r2SCAN gives HfPt₆Al (space group P4/mmm) a L* value of 80, a redness (a*) of 5, a b* coordinate in CIELAB colour space of -2 and a colour coordinate C* (CIELAB) of 5.
r2SCAN+rVV10 shifted to the HSE06 gap predicts that SnGeSe2 (space group Pmn21) has a calculated E_onset − E_g of 0.51 eV, a direct-transition absorption onset at α = 10 × 10⁴ cm⁻¹ of 1.98 eV, a 589 nm absorption coefficient due to k-conserving transitions of 19 per μm and an ideal solar cell efficiency for a 0.5 μm thick absorber with direct absorption only of 18.5 %.
r2SCAN gives Hf₂Zr₃Rh₂ (space group C2/m) a real part of the dielectric constant at a wavelength of 633 nm of -0.74 and an imaginary relative permittivity (2nk) at 633 nm of 22.
r2SCAN+rVV10 gives SnTe (space group Cmcm) an electron occupation of the 5s subshell per tin atom of 1.9, a centre of gravity of the occupied Sn 5s states with respect to the Fermi energy of -6.40 eV, an electron occupation of the 5p subshell per tin atom of 2.0, an electron occupation of the 5s subshell per tellurium atom of 1.8, a centre of gravity of the occupied Te 5s states with respect to the Fermi energy of -11.37 eV and an electron occupation of the 5p subshell per tellurium atom of 4.3.